DFT results

Task: estimate the optB88-vdW//rev-vdW-DF2 result for tantalum pentaiodide (TaI$_{5}$) in Pnma (remark: not checked against measurements).
Answer: free energy of formation at 200 °C from solid tantalum and I2 gas at 1 bar, with harmonic phonons -0.529 eV/atom, free energy of formation at 300 °C from solid tantalum and I2 gas at 1 bar, with harmonic phonons -0.466 eV/atom and free energy of formation at 400 °C from solid tantalum and I2 gas at 1 bar, with harmonic phonons -0.404 eV/atom

Task: estimate the RPBE//rev-vdW-DF2 result for tantalum nitride (Ta$_{5}$N$_{6}$) in P6$_{3}$/mcm (remark: not checked against measurements).
Answer: free energy of formation at 200 °C from solid tantalum and N$_{2}$ gas at 1 bar, with harmonic phonons -0.676 eV/atom, free energy of formation at 300 °C from solid tantalum and N$_{2}$ gas at 1 bar, with harmonic phonons -0.623 eV/atom and free energy of formation at 400 °C from solid tantalum and N$_{2}$ gas at 1 bar, with harmonic phonons -0.571 eV/atom

Q: What does RPBE//rev-vdW-DF2 give for D022 vanadium trialuminide in I4/mmm (remark: not checked against measurements)?
A: The free energy of formation at 200 °C from harmonic phonons is -0.242 eV/atom, the free energy of formation at 300 °C from harmonic phonons is -0.234 eV/atom and the free energy of formation at 400 °C from harmonic phonons is -0.226 eV/atom.

Task: estimate the rev-vdW-DF2 result for AlB2-type scandium diboride in P6/mmm (remark: not checked against measurements).
Answer: free energy of formation at 200 °C from harmonic phonons -0.879 eV/atom, free energy of formation at 300 °C from harmonic phonons -0.875 eV/atom and free energy of formation at 400 °C from harmonic phonons -0.872 eV/atom

Q: What does r2SCAN+rVV10//rev-vdW-DF2 give for molybdenum(II) bromide (MoBr$_{2}$) in Cmce (remark: not checked against measurements)?
A: The free energy of formation at 200 °C from solid molybdenum and Br$_{2}$ gas at 1 bar, with harmonic phonons is -0.705 eV/atom, the free energy of formation at 300 °C from solid molybdenum and Br$_{2}$ gas at 1 bar, with harmonic phonons is -0.650 eV/atom and the free energy of formation at 400 °C from solid molybdenum and Br$_{2}$ gas at 1 bar, with harmonic phonons is -0.596 eV/atom.

Q: What does rev-vdW-DF2 give for o-Ni$_{4}$B$_{3}$ (remark: not checked against measurements)?
A: The free energy of formation at 200 °C from harmonic phonons is -0.299 eV/atom, the free energy of formation at 300 °C from harmonic phonons is -0.301 eV/atom and the free energy of formation at 400 °C from harmonic phonons is -0.304 eV/atom.

Q: What does rev-vdW-DF2 give for tantalum oxide (Ta$_{3}$O$_{8}$) in Pmma (remark: not checked against measurements; open d shells are described poorly without a U)?
A: The free energy of formation at 200 °C from solid tantalum and O$_{2}$ gas at 1 bar, with harmonic phonons is -2.458 eV/atom, the free energy of formation at 300 °C from solid tantalum and O$_{2}$ gas at 1 bar, with harmonic phonons is -2.395 eV/atom and the free energy of formation at 400 °C from solid tantalum and O$_{2}$ gas at 1 bar, with harmonic phonons is -2.332 eV/atom.

Task: estimate the rev-vdW-DF2 result for tungsten tetraboride (WB$_{4}$) in P6$_{3}$/mmc (remark: not checked against measurements).
Answer: free energy of formation at 200 °C from harmonic phonons -0.245 eV/atom, free energy of formation at 300 °C from harmonic phonons -0.245 eV/atom and free energy of formation at 400 °C from harmonic phonons -0.245 eV/atom

Q: What does RPBE//rev-vdW-DF2 give for zirconium monochloride (ZrCl) in R$\bar{3}$m (remark: not checked against measurements; its phonons are doubtful)?
A: The free energy of formation at 200 °C from solid zirconium and Cl$_{2}$ gas at 1 bar, with harmonic phonons is -0.992 eV/atom, the free energy of formation at 300 °C from solid zirconium and Cl$_{2}$ gas at 1 bar, with harmonic phonons is -0.947 eV/atom and the free energy of formation at 400 °C from solid zirconium and Cl$_{2}$ gas at 1 bar, with harmonic phonons is -0.903 eV/atom.

Task: estimate the r2SCAN+rVV10//rev-vdW-DF2 result for rock-salt NbC in Fm-3m (remark: not checked against measurements).
Answer: free energy of formation at 200 °C from harmonic phonons -0.685 eV/atom, free energy of formation at 300 °C from harmonic phonons -0.684 eV/atom and free energy of formation at 400 °C from harmonic phonons -0.684 eV/atom

Q: What does RPBE//rev-vdW-DF2 give for beta-platinum(II) iodide in P2$_{1}$/c (remark: not checked against measurements)?
A: The free energy of formation at 200 °C from solid platinum and I2 gas at 1 bar, with harmonic phonons is 0.124 eV/atom, the free energy of formation at 300 °C from solid platinum and I2 gas at 1 bar, with harmonic phonons is 0.177 eV/atom and the free energy of formation at 400 °C from solid platinum and I2 gas at 1 bar, with harmonic phonons is 0.229 eV/atom.

Q: What does RPBE//rev-vdW-DF2 give for scandium chloride (ScCl$_{3}$) in R$\bar{3}$ (remark: not checked against measurements; has imaginary modes)?
A: The free energy of formation at 200 °C from solid scandium and Cl$_{2}$ gas at 1 bar, with harmonic phonons is -1.766 eV/atom, the free energy of formation at 300 °C from solid scandium and Cl$_{2}$ gas at 1 bar, with harmonic phonons is -1.707 eV/atom and the free energy of formation at 400 °C from solid scandium and Cl$_{2}$ gas at 1 bar, with harmonic phonons is -1.650 eV/atom.

Task: estimate the RPBE//rev-vdW-DF2 result for the Hf-Al compound Hf$_{3}$Al$_{2}$ in P4$_{2}$/mnm (remark: not checked against measurements).
Answer: free energy of formation at 200 °C from harmonic phonons -0.322 eV/atom, free energy of formation at 300 °C from harmonic phonons -0.320 eV/atom and free energy of formation at 400 °C from harmonic phonons -0.317 eV/atom

Q: What does rev-vdW-DF2 give for B20 PtAl in P213 (remark: not checked against measurements)?
A: The free energy of formation at 200 °C from harmonic phonons is -1.020 eV/atom, the free energy of formation at 300 °C from harmonic phonons is -1.016 eV/atom and the free energy of formation at 400 °C from harmonic phonons is -1.013 eV/atom.

Task: estimate the rev-vdW-DF2 result for titanium chloride (Ti$_{7}$Cl$_{16}$) in Pnnm (remark: not checked against measurements; open d shells are described poorly without a U).
Answer: free energy of formation at 200 °C from solid titanium and Cl$_{2}$ gas at 1 bar, with harmonic phonons -1.446 eV/atom, free energy of formation at 300 °C from solid titanium and Cl$_{2}$ gas at 1 bar, with harmonic phonons -1.388 eV/atom and free energy of formation at 400 °C from solid titanium and Cl$_{2}$ gas at 1 bar, with harmonic phonons -1.331 eV/atom

Task: estimate the rev-vdW-DF2 result for WO2Cl2 in Pmc21 (remark: not checked against measurements; has imaginary modes).
Answer: formation free energy at 200 °C, harmonic approximation, from elemental solid W plus O$_{2}$ and Cl$_{2}$ gases at 1 and 1 bar respectively -1.401 eV/atom, formation free energy at 300 °C, harmonic approximation, from elemental solid W plus O$_{2}$ and Cl$_{2}$ gases at 1 and 1 bar respectively -1.336 eV/atom and formation free energy at 400 °C, harmonic approximation, from elemental solid W plus O$_{2}$ and Cl$_{2}$ gases at 1 and 1 bar respectively -1.272 eV/atom

Task: estimate the optB88-vdW//rev-vdW-DF2 result for orthorhombic cobalt monophosphide (remark: not checked against measurements).
Answer: formation free energy at 200 °C with harmonic phonons, referenced to solid Co and black phosphorus -0.530 eV/atom, formation free energy at 300 °C with harmonic phonons, referenced to solid Co and black phosphorus -0.526 eV/atom and formation free energy at 400 °C with harmonic phonons, referenced to solid Co and black phosphorus -0.523 eV/atom

Task: estimate the r2SCAN+rVV10//rev-vdW-DF2 result for C14 TiZn$_{2}$ in P6$_{3}$/mmc (remark: not checked against measurements).
Answer: free energy of formation at 200 °C from harmonic phonons -0.278 eV/atom, free energy of formation at 300 °C from harmonic phonons -0.272 eV/atom and free energy of formation at 400 °C from harmonic phonons -0.266 eV/atom

Task: estimate the optB88-vdW//rev-vdW-DF2 result for the Hf-Zn compound Hf$_{2}$Zn in I4/mmm (remark: not checked against measurements).
Answer: free energy of formation at 200 °C from harmonic phonons -0.166 eV/atom, free energy of formation at 300 °C from harmonic phonons -0.164 eV/atom and free energy of formation at 400 °C from harmonic phonons -0.162 eV/atom

Q: What does RPBE//rev-vdW-DF2 give for α-tungsten monoboride in I4$_{1}$/amd (remark: not checked against measurements)?
A: The free energy of formation at 200 °C from harmonic phonons is -0.380 eV/atom, the free energy of formation at 300 °C from harmonic phonons is -0.382 eV/atom and the free energy of formation at 400 °C from harmonic phonons is -0.384 eV/atom.

Q: What does RPBE//rev-vdW-DF2 give for MoI2 in Cmce (remark: not checked against measurements)?
A: The free energy of formation at 200 °C from solid molybdenum and I2 gas at 1 bar, with harmonic phonons is -0.107 eV/atom, the free energy of formation at 300 °C from solid molybdenum and I2 gas at 1 bar, with harmonic phonons is -0.052 eV/atom and the free energy of formation at 400 °C from solid molybdenum and I2 gas at 1 bar, with harmonic phonons is 0.002 eV/atom.

Q: What does optB88-vdW//rev-vdW-DF2 give for the Ru-Al compound Ru$_{2}$Al$_{3}$ in I4/mmm (remark: not checked against measurements)?
A: The free energy of formation at 200 °C from harmonic phonons is -0.665 eV/atom, the free energy of formation at 300 °C from harmonic phonons is -0.661 eV/atom and the free energy of formation at 400 °C from harmonic phonons is -0.656 eV/atom.

Task: estimate the optB88-vdW//rev-vdW-DF2 result for tantalum nitride (Ta$_{4}$N$_{5}$) in I4/m (remark: not checked against measurements).
Answer: free energy of formation at 200 °C from solid tantalum and N$_{2}$ gas at 1 bar, with harmonic phonons -1.015 eV/atom, free energy of formation at 300 °C from solid tantalum and N$_{2}$ gas at 1 bar, with harmonic phonons -0.963 eV/atom and free energy of formation at 400 °C from solid tantalum and N$_{2}$ gas at 1 bar, with harmonic phonons -0.912 eV/atom

Q: What does optB88-vdW//rev-vdW-DF2 give for niobium diphosphide (NbP$_{2}$) in C2/m (remark: not checked against measurements)?
A: The formation free energy at 200 °C with harmonic phonons, referenced to solid Nb and black phosphorus is -0.678 eV/atom, the formation free energy at 300 °C with harmonic phonons, referenced to solid Nb and black phosphorus is -0.671 eV/atom and the formation free energy at 400 °C with harmonic phonons, referenced to solid Nb and black phosphorus is -0.664 eV/atom.

Task: estimate the optB88-vdW//rev-vdW-DF2 result for MoI4 in Cmc21 (remark: not checked against measurements; open d shells are described poorly without a U).
Answer: free energy of formation at 200 °C from solid molybdenum and I2 gas at 1 bar, with harmonic phonons -0.227 eV/atom, free energy of formation at 300 °C from solid molybdenum and I2 gas at 1 bar, with harmonic phonons -0.164 eV/atom and free energy of formation at 400 °C from solid molybdenum and I2 gas at 1 bar, with harmonic phonons -0.102 eV/atom

Task: estimate the RPBE//rev-vdW-DF2 result for δ-Pd$_{2}$Al$_{3}$ in P$\bar{3}$m1 (remark: not checked against measurements; counts from a falsely ferromagnetic state of an element).
Answer: free energy of formation at 200 °C from harmonic phonons -0.738 eV/atom, free energy of formation at 300 °C from harmonic phonons -0.735 eV/atom and free energy of formation at 400 °C from harmonic phonons -0.732 eV/atom

Task: estimate the optB88-vdW//rev-vdW-DF2 result for zirconium trichloride (ZrCl$_{3}$) in P6$_{3}$/mcm (remark: not checked against measurements; has imaginary modes; open d shells are described poorly without a U).
Answer: free energy of formation at 200 °C from solid zirconium and Cl$_{2}$ gas at 1 bar, with harmonic phonons -1.715 eV/atom, free energy of formation at 300 °C from solid zirconium and Cl$_{2}$ gas at 1 bar, with harmonic phonons -1.658 eV/atom and free energy of formation at 400 °C from solid zirconium and Cl$_{2}$ gas at 1 bar, with harmonic phonons -1.602 eV/atom

Q: What does r2SCAN+rVV10//rev-vdW-DF2 give for Cu2O in Pn-3m (remark: not checked against measurements)?
A: The free energy of formation at 200 °C from solid copper and O$_{2}$ gas at 1 bar, with harmonic phonons is -0.367 eV/atom, the free energy of formation at 300 °C from solid copper and O$_{2}$ gas at 1 bar, with harmonic phonons is -0.343 eV/atom and the free energy of formation at 400 °C from solid copper and O$_{2}$ gas at 1 bar, with harmonic phonons is -0.320 eV/atom.

Q: What does RPBE//rev-vdW-DF2 give for L12 trinickel silicide (remark: not checked against measurements)?
A: The free energy of formation at 200 °C from harmonic phonons is -0.436 eV/atom, the free energy of formation at 300 °C from harmonic phonons is -0.437 eV/atom and the free energy of formation at 400 °C from harmonic phonons is -0.438 eV/atom.

Q: What does r2SCAN+rVV10//rev-vdW-DF2 give for rhodium(III) bromide (RhBr$_{3}$) in C2/m (remark: not checked against measurements; has imaginary modes)?
A: The free energy of formation at 200 °C from solid rhodium and Br$_{2}$ gas at 1 bar, with harmonic phonons is -0.477 eV/atom, the free energy of formation at 300 °C from solid rhodium and Br$_{2}$ gas at 1 bar, with harmonic phonons is -0.415 eV/atom and the free energy of formation at 400 °C from solid rhodium and Br$_{2}$ gas at 1 bar, with harmonic phonons is -0.353 eV/atom.

Task: estimate the RPBE//rev-vdW-DF2 result for monoclinic HfO2 in P21/c (remark: not checked against measurements).
Answer: free energy of formation at 200 °C from solid hafnium and O$_{2}$ gas at 1 bar, with harmonic phonons -2.935 eV/atom, free energy of formation at 300 °C from solid hafnium and O$_{2}$ gas at 1 bar, with harmonic phonons -2.871 eV/atom and free energy of formation at 400 °C from solid hafnium and O$_{2}$ gas at 1 bar, with harmonic phonons -2.807 eV/atom

Task: estimate the r2SCAN+rVV10//rev-vdW-DF2 result for CrB-type VB in Cmcm (remark: not checked against measurements).
Answer: free energy of formation at 200 °C from harmonic phonons -0.901 eV/atom, free energy of formation at 300 °C from harmonic phonons -0.894 eV/atom and free energy of formation at 400 °C from harmonic phonons -0.887 eV/atom